When an N atom (in C6H18N3Ti; bonded to 2 C and Ti, and to Ga of the surface) of the adsorbed product of the step O-H* + Ti(NMe2)4 → O-Ti(NMe2)3* + HNMe2 on a-InGaZnO4 functionalized with OH at 6.9 groups/nm² (surface concentration Γ = 0.86 nm⁻²) is calculated with PBEsol ΔSCF on r2SCAN+rVV10 geometries (remark: not checked against measurements; one small patch, and a learned potential made the glass; the surface is metastable, as it has a lower form; the product may have lower forms), the N 1s core-electron binding energy shift ΔCEBE relative to N with 2 C and Ti as bonded neighbours in Ti(NMe2)4 vapour is 0.48 eV.
We ran PBEsol on the step along [011] on the Al-terminated (100) surface of ruthenium aluminide (Pm-3m, No. 221) (unreconstructed, one layer high, from the vicinal (2 -1 1) surface with terraces 4.2 Å wide, second lowest-energy edge termination in PBEsol at midway chemical potentials, whose least coordinated atom is Al with 4 neighbours, with 1 more Al atom per period than the crystal and its terraces would have, for the Al atom with 11 neighbours within 3.09 Å) and found that its displacement Δz from the ideal bulk site along the outward normal of the vicinal surface is -0.07 Å and its mean signed deviation of bond lengths from their bulk values is -1.2 %.
When the reaction H* + H* → H2(g) (recombinative desorption) at the two atoms of one dimer (Si-H and Si-H) on otherwise clean Si(001)-2×1, strained by +1.5% in its plane (2.44 nm² cell) is calculated with HSE06-D3(BJ)//r2SCAN+rVV10 (remark: r2SCAN+rVV10 missed its lab check on barriers), the E_a is 2.45 eV and the energy barrier of the reverse surface reaction, from adsorbed products is 0.46 eV.
When Fe on Si's site in TiSi2 (Fddd) (with a the shortest axis and c the longest) is calculated with r2SCAN + defect scattering theory (remark: not checked against measurements), the average residual resistivity per at.% over crystal directions, dilute limit is 21.2 μΩ cm per at.%, the Δρ_0,a/c in the dilute limit is 20.8 μΩ cm per at.%, the Δρ_0,b/c in the dilute limit is 20.9 μΩ cm per at.% and the c-axis residual resistivity per atomic percent in the dilute limit is 21.9 μΩ cm per at.%.
We ran r2SCAN-D4//ωB97X-D3(BJ) on the dissociative (e,2e) ionization of gas-phase Ga(OH)3 to OH⁺ and neutral Ga(OH)2 (remark: not checked against measurements) and found that its thermochemical threshold E_th(0 K) is 17.13 eV.
We ran ωB97M-V//r2SCAN+rVV10 on trisilylamine adsorbed on α-quartz SiO2(0001) with 9.7 geminal silanols per nm² (molecular adsorption, coverage 0.70 nm⁻²) (remark: the same calculation in r2SCAN+rVV10 missed its lab check) and found that its adsorption energy (negative if bound) is -0.54 eV.
When the decomposition of surface-bound AlH2I to surface-bound AlH2 and iodine adatom on Cu(111) is calculated with r2SCAN+rVV10//rev-vdW-DF2 (remark: this method puts whole depositions too far uphill), the ΔE_r (each adsorbed species calculated separately) is 0.00 eV.
We ran HSE06 on a substitutional Mg impurity at the Hf site complexed with an interstitial Cu atom in m-hafnia (minimum-energy configuration at every charge state) (remark: not checked against measurements) and found that its E(−1/0) - E_VBM is 3.18 eV, its ∂(ε(0/-1) − E_VBM)/∂P is 6 meV/GPa and its d(E_C − E_T)/dp, 0/-1 level is -6 meV/GPa.